Relaxed structures from a DFT study of these cases, among others:
- a bilayer of GaSe-type GaInSe2 (Se-Ga-In-Se from the bottom) on GaSe-type GaInSe2 (Se-In-Ga-Se from the bottom) in AbbA BaaB stacking; sites lettered from the bottom, anions in capitals
- a bilayer of GaSe-type GaInSe2 (Se-Ga-In-Se from the bottom) on GaSe-type GaInSe2 (Se-In-Ga-Se from the bottom) in AbbA CbbC stacking; sites lettered from the bottom, anions in capitals
- a bilayer of GaSe-type GaInSe2 (Se-Ga-In-Se from the bottom) on GaSe-type GaInSe2 (Se-In-Ga-Se from the bottom) midway between AbbA BaaB and AbbA CbbC stacking; sites lettered from the bottom, anions in capitals
- a bilayer of GaSe-type GaInSe2 (Se-Ga-In-Se from the bottom) on GaSe-type GaInSe2 (Se-In-Ga-Se from the bottom) in AbbA AccA stacking; sites lettered from the bottom, anions in capitals
- a bilayer of GaSe-type GaInSe2 (Se-Ga-In-Se from the bottom) on GaSe-type GaInSe2 (Se-In-Ga-Se from the bottom) sliding from AbbA BaaB to AbbA CbbC stacking; sites lettered from the bottom, anions in capitals
- a bilayer of GaSe-type GaInSe2 (Se-Ga-In-Se from the bottom) on GaSe-type GaInSe2 (Se-In-Ga-Se from the bottom) with its upper layer shifted 1/6 of the cell's long diagonal from AbbA AccA stacking; sites lettered from the bottom, anions in capitals
- a bilayer of GaSe-type GaInSe2 (Se-Ga-In-Se from the bottom) on GaSe-type GaInSe2 (Se-In-Ga-Se from the bottom) with its upper layer shifted 5/12 of the cell's long diagonal from AbbA AccA stacking; sites lettered from the bottom, anions in capitals
- a bilayer of GaSe-type GaInSe2 (Se-Ga-In-Se from the bottom) on GaSe-type GaInSe2 (Se-In-Ga-Se from the bottom) with its upper layer shifted 7/12 of the cell's long diagonal from AbbA AccA stacking; sites lettered from the bottom, anions in capitals

They can include metastable forms, forms that only their symmetry keeps from distorting, and reference structures, such as a clean host or a free molecule. Many lattices were held, and may come from another functional.

A free-standing sheet (2 Ga, 2 In and 4 Se atoms), relaxed in r2SCAN+rVV10:
8
Lattice="3.3537 -1.9363 0 3.3537 1.9363 0 0 0 28" pbc="T T F"
Se 0 0 6.933
In 2.236 0 8.282
Ga 2.236 0 10.896
Se 0 0 12.015
Se 0 0 15.985
Ga 4.472 0 17.104
In 4.472 0 19.718
Se 0 0 21.067

A free-standing sheet (2 Ga, 2 In and 4 Se atoms), relaxed in r2SCAN+rVV10 with the layers' lateral shift held:
8
Lattice="3.3537 -1.9363 0 3.3537 1.9363 0 0 0 28" pbc="T T F"
Se 0.022 0 7.094
In 2.258 0 8.443
Ga 2.216 0 11.057
Se 6.684 0 12.175
Se 1.142 0 15.825
Ga 5.61 0 16.943
In 5.568 0 19.557
Se 1.096 0 20.906

A free-standing sheet (2 Ga, 2 In and 4 Se atoms), relaxed in r2SCAN+rVV10:
8
Lattice="3.3537 -1.9363 0 3.3537 1.9363 0 0 0 28" pbc="T T F"
Se 0 0 7.283
In 2.236 0 8.633
Ga 2.236 0 11.247
Se 0 0 12.364
Se 2.236 0 15.636
Ga 0 0 16.753
In 0 0 19.367
Se 2.236 0 20.717

A free-standing sheet (2 Ga, 2 In and 4 Se atoms), relaxed in r2SCAN+rVV10 with the layers' lateral shift held:
8
Lattice="3.3537 -1.9363 0 3.3537 1.9363 0 0 0 28" pbc="T T F"
Se 6.7 0 7.255
In 2.229 0 8.605
Ga 2.243 0 11.219
Se 0.007 0 12.336
Se 2.787 0 15.664
Ga 0.552 0 16.781
In 0.566 0 19.395
Se 2.802 0 20.745

A free-standing sheet (2 Ga, 2 In and 4 Se atoms), relaxed in r2SCAN+rVV10 with the layers' lateral shift held:
8
Lattice="3.3537 -1.9363 0 3.3537 1.9363 0 0 0 28" pbc="T T F"
Se 6.706 0 7.237
In 2.234 0 8.586
Ga 2.239 0 11.201
Se 0 0 12.318
Se 3.353 0 15.682
Ga 1.115 0 16.799
In 1.12 0 19.414
Se 3.355 0 20.763

A free-standing sheet (2 Ga, 2 In and 4 Se atoms), relaxed in r2SCAN+rVV10 with the layers' lateral shift held:
8
Lattice="3.3537 -1.9363 0 3.3537 1.9363 0 0 0 28" pbc="T T F"
Se 0.006 0 7.276
In 2.242 0 8.626
Ga 2.232 0 11.24
Se 6.699 0 12.357
Se 3.921 0 15.643
Ga 1.68 0 16.76
In 1.671 0 19.374
Se 3.907 0 20.724

A free-standing sheet (2 Ga, 2 In and 4 Se atoms), relaxed in r2SCAN+rVV10:
8
Lattice="3.3537 -1.9363 0 3.3537 1.9363 0 0 0 28" pbc="T T F"
Se 0 0 7.324
In 2.236 0 8.673
Ga 2.236 0 11.288
Se 0 0 12.404
Se 4.472 0 15.596
Ga 2.236 0 16.712
In 2.236 0 19.327
Se 4.472 0 20.676

A free-standing sheet (2 Ga, 2 In and 4 Se atoms), relaxed in r2SCAN+rVV10 with the layers' lateral shift held:
8
Lattice="3.3537 -1.9363 0 3.3537 1.9363 0 0 0 28" pbc="T T F"
Se 6.694 0 7.092
In 2.223 0 8.441
Ga 2.246 0 11.055
Se 0.016 0 12.173
Se 5.573 0 15.827
Ga 3.344 0 16.945
In 3.367 0 19.559
Se 5.603 0 20.908

A free-standing sheet (2 Ga, 2 In and 4 Se atoms), relaxed in rev-vdW-DF2:
8
Lattice="3.3812 -1.9522 0 3.3812 1.9522 0 0 0 28" pbc="T T F"
Se 0 0 6.929
In 2.254 0 8.295
Ga 2.254 0 10.927
Se 0 0 12.068
Se 0 0 15.932
Ga 4.508 0 17.073
In 4.508 0 19.705
Se 0 0 21.071

A free-standing sheet (2 Ga, 2 In and 4 Se atoms), relaxed in rev-vdW-DF2 with the layers' lateral shift held:
8
Lattice="3.3812 -1.9522 0 3.3812 1.9522 0 0 0 28" pbc="T T F"
Se 0.017 0 7.076
In 2.271 0 8.442
Ga 2.24 0 11.074
Se 6.743 0 12.215
Se 1.146 0 15.785
Ga 5.65 0 16.926
In 5.619 0 19.558
Se 1.11 0 20.924

A free-standing sheet (2 Ga, 2 In and 4 Se atoms), relaxed in rev-vdW-DF2:
8
Lattice="3.3812 -1.9522 0 3.3812 1.9522 0 0 0 28" pbc="T T F"
Se 0 0 7.263
In 2.254 0 8.629
Ga 2.254 0 11.262
Se 0 0 12.402
Se 2.254 0 15.598
Ga 0 0 16.738
In 0 0 19.371
Se 2.254 0 20.737

A free-standing sheet (2 Ga, 2 In and 4 Se atoms), relaxed in rev-vdW-DF2 with the layers' lateral shift held:
8
Lattice="3.3812 -1.9522 0 3.3812 1.9522 0 0 0 28" pbc="T T F"
Se 6.754 0 7.238
In 2.246 0 8.604
Ga 2.262 0 11.237
Se 0.008 0 12.377
Se 2.81 0 15.623
Ga 0.555 0 16.763
In 0.572 0 19.396
Se 2.826 0 20.762

A free-standing sheet (2 Ga, 2 In and 4 Se atoms), relaxed in rev-vdW-DF2 with the layers' lateral shift held:
8
Lattice="3.3812 -1.9522 0 3.3812 1.9522 0 0 0 28" pbc="T T F"
Se 6.762 0 7.229
In 2.253 0 8.595
Ga 2.257 0 11.228
Se 6.761 0 12.368
Se 3.383 0 15.632
Ga 1.124 0 16.772
In 1.128 0 19.405
Se 3.382 0 20.771

A free-standing sheet (2 Ga, 2 In and 4 Se atoms), relaxed in rev-vdW-DF2 with the layers' lateral shift held:
8
Lattice="3.3812 -1.9522 0 3.3812 1.9522 0 0 0 28" pbc="T T F"
Se 0.008 0 7.282
In 2.262 0 8.648
Ga 2.249 0 11.281
Se 6.751 0 12.421
Se 3.956 0 15.579
Ga 1.696 0 16.719
In 1.683 0 19.352
Se 3.937 0 20.718

A free-standing sheet (2 Ga, 2 In and 4 Se atoms), relaxed in rev-vdW-DF2:
8
Lattice="3.3812 -1.9522 0 3.3812 1.9522 0 0 0 28" pbc="T T F"
Se 0 0 7.333
In 2.254 0 8.699
Ga 2.254 0 11.332
Se 0 0 12.471
Se 4.508 0 15.529
Ga 2.254 0 16.668
In 2.254 0 19.301
Se 4.508 0 20.667

A free-standing sheet (2 Ga, 2 In and 4 Se atoms), relaxed in rev-vdW-DF2 with the layers' lateral shift held:
8
Lattice="3.3812 -1.9522 0 3.3812 1.9522 0 0 0 28" pbc="T T F"
Se 6.746 0 7.083
In 2.238 0 8.449
Ga 2.267 0 11.081
Se 0.02 0 12.221
Se 5.615 0 15.779
Ga 3.368 0 16.919
In 3.398 0 19.551
Se 5.652 0 20.917

A free-standing sheet (2 Ga, 2 In and 4 Se atoms), relaxed in optB86b-vdW:
8
Lattice="3.3714 -1.9465 0 3.3714 1.9465 0 0 0 28" pbc="T T F"
Se 0 0 6.933
In 2.248 0 8.305
Ga 2.248 0 10.931
Se 0 0 12.075
Se 0 0 15.925
Ga 4.495 0 17.069
In 4.495 0 19.695
Se 0 0 21.067

A free-standing sheet (2 Ga, 2 In and 4 Se atoms), relaxed in optB86b-vdW with the layers' lateral shift held:
8
Lattice="3.3714 -1.9465 0 3.3714 1.9465 0 0 0 28" pbc="T T F"
Se 0.019 0 7.08
In 2.266 0 8.451
Ga 2.232 0 11.078
Se 6.722 0 12.222
Se 1.145 0 15.778
Ga 5.635 0 16.922
In 5.601 0 19.549
Se 1.105 0 20.92

A free-standing sheet (2 Ga, 2 In and 4 Se atoms), relaxed in optB86b-vdW:
8
Lattice="3.3714 -1.9465 0 3.3714 1.9465 0 0 0 28" pbc="T T F"
Se 0 0 7.263
In 2.248 0 8.634
Ga 2.248 0 11.261
Se 0 0 12.404
Se 2.248 0 15.596
Ga 0 0 16.739
In 0 0 19.366
Se 2.248 0 20.737

A free-standing sheet (2 Ga, 2 In and 4 Se atoms), relaxed in optB86b-vdW with the layers' lateral shift held:
8
Lattice="3.3714 -1.9465 0 3.3714 1.9465 0 0 0 28" pbc="T T F"
Se 6.735 0 7.237
In 2.239 0 8.608
Ga 2.256 0 11.236
Se 0.008 0 12.379
Se 2.801 0 15.621
Ga 0.554 0 16.764
In 0.57 0 19.392
Se 2.818 0 20.763

A free-standing sheet (2 Ga, 2 In and 4 Se atoms), relaxed in optB86b-vdW with the layers' lateral shift held:
8
Lattice="3.3714 -1.9465 0 3.3714 1.9465 0 0 0 28" pbc="T T F"
Se 6.742 0 7.227
In 2.247 0 8.598
Ga 2.251 0 11.226
Se 6.742 0 12.369
Se 3.373 0 15.631
Ga 1.121 0 16.774
In 1.125 0 19.402
Se 3.372 0 20.773

A free-standing sheet (2 Ga, 2 In and 4 Se atoms), relaxed in optB86b-vdW with the layers' lateral shift held:
8
Lattice="3.3714 -1.9465 0 3.3714 1.9465 0 0 0 28" pbc="T T F"
Se 0.01 0 7.281
In 2.257 0 8.652
Ga 2.241 0 11.279
Se 6.731 0 12.422
Se 3.945 0 15.578
Ga 1.692 0 16.721
In 1.677 0 19.348
Se 3.924 0 20.719

A free-standing sheet (2 Ga, 2 In and 4 Se atoms), relaxed in optB86b-vdW:
8
Lattice="3.3714 -1.9465 0 3.3714 1.9465 0 0 0 28" pbc="T T F"
Se 0 0 7.326
In 2.248 0 8.697
Ga 2.248 0 11.326
Se 0 0 12.467
Se 4.495 0 15.533
Ga 2.248 0 16.674
In 2.248 0 19.303
Se 4.495 0 20.674

A free-standing sheet (2 Ga, 2 In and 4 Se atoms), relaxed in optB86b-vdW with the layers' lateral shift held:
8
Lattice="3.3714 -1.9465 0 3.3714 1.9465 0 0 0 28" pbc="T T F"
Se 6.725 0 7.083
In 2.23 0 8.455
Ga 2.262 0 11.081
Se 0.021 0 12.225
Se 5.598 0 15.775
Ga 3.357 0 16.919
In 3.389 0 19.545
Se 5.637 0 20.917

A free-standing sheet (2 Ga, 2 In and 4 Se atoms), relaxed in LDA:
8
Lattice="3.3107 -1.9114 0 3.3107 1.9114 0 0 0 28" pbc="T T F"
Se 0 0 7.035
In 2.207 0 8.387
Ga 2.207 0 10.964
Se 0 0 12.088
Se 0 0 15.912
Ga 4.414 0 17.036
In 4.414 0 19.613
Se 0 0 20.965

A free-standing sheet (2 Ga, 2 In and 4 Se atoms), relaxed in LDA with the layers' lateral shift held:
8
Lattice="3.3107 -1.9114 0 3.3107 1.9114 0 0 0 28" pbc="T T F"
Se 0.013 0 7.19
In 2.22 0 8.541
Ga 2.196 0 11.119
Se 6.607 0 12.243
Se 1.118 0 15.757
Ga 5.529 0 16.881
In 5.505 0 19.459
Se 1.091 0 20.81

A free-standing sheet (2 Ga, 2 In and 4 Se atoms), relaxed in LDA:
8
Lattice="3.3107 -1.9114 0 3.3107 1.9114 0 0 0 28" pbc="T T F"
Se 0 0 7.407
In 2.207 0 8.759
Ga 2.207 0 11.337
Se 0 0 12.461
Se 2.207 0 15.539
Ga 0 0 16.663
In 0 0 19.241
Se 2.207 0 20.593

A free-standing sheet (2 Ga, 2 In and 4 Se atoms), relaxed in LDA with the layers' lateral shift held:
8
Lattice="3.3107 -1.9114 0 3.3107 1.9114 0 0 0 28" pbc="T T F"
Se 6.613 0 7.379
In 2.199 0 8.731
Ga 2.215 0 11.309
Se 0.008 0 12.433
Se 2.751 0 15.567
Ga 0.544 0 16.691
In 0.56 0 19.269
Se 2.767 0 20.621

A free-standing sheet (2 Ga, 2 In and 4 Se atoms), relaxed in LDA with the layers' lateral shift held:
8
Lattice="3.3107 -1.9114 0 3.3107 1.9114 0 0 0 28" pbc="T T F"
Se 6.62 0 7.368
In 2.205 0 8.72
Ga 2.211 0 11.298
Se 0 0 12.422
Se 3.311 0 15.578
Ga 1.1 0 16.702
In 1.106 0 19.28
Se 3.312 0 20.632

A free-standing sheet (2 Ga, 2 In and 4 Se atoms), relaxed in LDA with the layers' lateral shift held:
8
Lattice="3.3107 -1.9114 0 3.3107 1.9114 0 0 0 28" pbc="T T F"
Se 0.008 0 7.429
In 2.215 0 8.781
Ga 2.202 0 11.359
Se 6.61 0 12.482
Se 3.874 0 15.518
Ga 1.66 0 16.641
In 1.647 0 19.219
Se 3.854 0 20.571

A free-standing sheet (2 Ga, 2 In and 4 Se atoms), relaxed in LDA:
8
Lattice="3.3107 -1.9114 0 3.3107 1.9114 0 0 0 28" pbc="T T F"
Se 0 0 7.493
In 2.207 0 8.845
Ga 2.207 0 11.424
Se 0 0 12.547
Se 4.414 0 15.453
Ga 2.207 0 16.576
In 2.207 0 19.155
Se 4.414 0 20.507

A free-standing sheet (2 Ga, 2 In and 4 Se atoms), relaxed in LDA with the layers' lateral shift held:
8
Lattice="3.3107 -1.9114 0 3.3107 1.9114 0 0 0 28" pbc="T T F"
Se 6.61 0 7.19
In 2.196 0 8.542
Ga 2.216 0 11.119
Se 0.013 0 12.244
Se 5.505 0 15.756
Ga 3.302 0 16.881
In 3.321 0 19.458
Se 5.529 0 20.81

A free-standing sheet (2 Ga, 2 In and 4 Se atoms), relaxed in r2SCAN+rVV10 with the layers' lateral shift held:
8
Lattice="3.3537 -1.9363 0 3.3537 1.9363 0 0 0 28" pbc="T T F"
Se 3.349 1.921 7.17
In 2.231 -0.016 8.519
Ga 2.242 0.013 11.134
Se 3.357 -1.918 12.252
Se 3.35 0.466 15.748
Ga 1.112 0.471 16.866
In 1.123 0.5 19.481
Se 3.358 0.5 20.83
